Calculated properties

TlNbSe3 (space group P212121) / HSE06 / computed least direct gap: 0.66 eV
monoclinic LiTbMgWN4 (space group Pc) / HSE06 (remark: 4f levels left out) / computed least direct gap: 4.41 eV / computed band gap with spin-orbit coupling: 4.07 eV
orthorhombic TlSrMg3V3O12 (space group Imma) / r2SCAN / computed least direct gap: 2.87 eV
monoclinic Lu2CrTh3O12 (space group Cm) / HSE06 / computed least direct gap: 2.69 eV
trigonal InGa5N6 (space group P31m) / HSE06 / computed least direct gap: 2.62 eV / density: 6.32 g/cm³ / energy above competing phases: 30 meV/atom
orthorhombic PdPt2S3 (space group Pmmm) / HSE06 / computed least direct gap: 1.27 eV
Ba6Sr3Pb3Cu6Sn6Sb2S32 (space group R3) / HSE06 / computed least direct gap: 2.16 eV / density: 4.51 g/cm³ / energy above competing phases: 18 meV/atom
rhombohedral BiCdO3 (space group R3) / HSE06 / computed least direct gap: 2.17 eV
A-type neodymium oxide / HSE06 (remark: 4f levels left out) / computed least direct gap: 5.66 eV / computed band gap with spin-orbit coupling: 5.25 eV; vs measured: band gap = 4.6 eV; Nd2O3 (C-form, Ia-3): optical gap = 4.0 eV (film, 298 K, UV absorption edge)
rhombohedral Mg3Al4C4S (space group R-3m) / HSE06 / computed least direct gap: 3.54 eV
rhombohedral Li2Ge2TeSe2 (space group R-3m) / HSE06 / computed least direct gap: 1.52 eV / computed band gap with spin-orbit coupling: 1.42 eV
rhombohedral MgZnTi2O6 (space group R3) / HSE06 / computed least direct gap: 5.10 eV / density: 4.56 g/cm³ / energy above competing phases: 17 meV/atom
tetragonal Cu2ZnHfTe4 (space group P-42m) / HSE06 / computed least direct gap: 2.39 eV / computed band gap with spin-orbit coupling: 2.19 eV / density: 6.30 g/cm³ / energy above competing phases: 33 meV/atom
CaO2 (space group C2/c) / HSE06 / computed least direct gap: 5.84 eV
hexagonal CaAlO(BO3) (space group P63) / HSE06 / computed least direct gap: 6.05 eV
orthorhombic AgCu3O2 (space group Ibam) / r2SCAN+U / computed least direct gap: 0.66 eV